According to r2SCAN with HSE06 band edges, Al on Mg's site in MgGeO3 (space group Pbca) (site 8c at 0.15 0.12 0.16, in the growth that favours it most) (remark: further charges may be stable) has a formation energy (EF = Eg/2) of -0.53 eV.

At the r2SCAN level, a (001) slab of LaNiGe2 (space group Cmcm, No. 63) (top layer LaNiGe2, then LaNiGe2) shows a surface energy γ of 1.12 J/m².

According to r2SCAN with HSE06 band edges, V_O in BaSr2AlO4F (space group I4/mcm, No. 140) (in the growth regime where the defect forms most readily) has a formation energy (EF = Eg/2) of 0.60 eV.

At the r2SCAN with HSE06 band edges level, interstitial Ga in Ca5Ga6O14 (space group Cmc21) (remark: further charges may be stable) shows a (3+/+) charge transition level above the VBM of 2.88 eV and a (3+/+) charge transition level below the CBM of 2.03 eV.

At the r2SCAN level, a (100) slab of orthorhombic Al2Mo3O12 (top layer O, then O and MoO, from the bulk band edges) shows an electron affinity (EA) of 4.57 eV.

At the r2SCAN level, a (100) slab of Pd4Se (space group P-42_1c, No. 114) (top layer Se, then Pd) shows a work function of 5.11 eV.

According to HSE06, C on As's site in zinc-blende GaAs (space group F-43m) has a spin magnetic moment in the -1 charge state of 0 μB.

According to r2SCAN with HSE06 band edges, Zn_N in MgZn2N2 (space group P-3m1, No. 164) (remark: further charges may be stable) has a no. of unpaired electrons for defect charge +3 of 0.00 and a no. of unpaired electrons for defect charge +2 of 1.

According to r2SCAN, a (310) slab of InAl2N3 (space group Cmc2_1, No. 36) (top layer InAlN2, then Al) has an In surface-atom displacement along the outward normal, referenced to the slab center of -0.09 angstrom, an Al surface-atom displacement along the outward normal, referenced to the slab center of -0.30 angstrom and a N surface-atom displacement along the outward normal, referenced to the slab center of -0.04 angstrom.

At the DD-RSH-CAM level, Si_P in pseudocubic Si3P4 (space group P-43m, No. 215) shows a (+/0) charge transition level above the VBM of 0.48 eV and a (+/0) charge transition level below the CBM of 0.44 eV.

According to r2SCAN, a (10-12) slab of SmPdP (space group P6_3/mmc, No. 194) (top layer PdP, then 2 Sm) has a work function of 3.31 eV.

At the r2SCAN with HSE06 band edges level, CaAl2O4 (space group P2_1/c, No. 14) (remark: only lower bounds) shows a p-type doping limit above the VBM of 1.59 eV and an n-type Fermi-level limit below the conduction band edge of -0.14 eV.

At the HSE06 level, In on Ga's site next to interstitial Ga in β-Ga2O3 (space group C2/m) shows a binding energy (Fermi level at the host's own trapped hole's level, energy released on pairing) of 0.17 eV, a binding energy (EF at midgap, energy released on pairing) of 0.17 eV, a binding energy (EF at the CBM, energy released on pairing) of 0.23 eV and a binding energy (neutral defects, energy released on pairing) of 0.23 eV.

According to r2SCAN, a (001) slab of BaPt(PO4)2 (space group C2/m, No. 12) (top layer half a layer of Ba, then O) has a surface energy γ of 0.89 J/m².

According to r2SCAN+U, a (101) slab of Ba2MnTaO6 (space group I4/mmm, No. 139) (top layer half a layer of Mn, then BaO2) has a Mn surface-atom displacement along the outward normal, referenced to the slab center of -0.59 angstrom.

According to r2SCAN+rVV10 with HSE06 band edges, Sn on Bi's site in LaBi3Te6 (space group P21/m) (site 2e at 0.6 0.25 0.15, in the growth that favours it most) has a formation energy (EF = Eg/2) of 0.13 eV.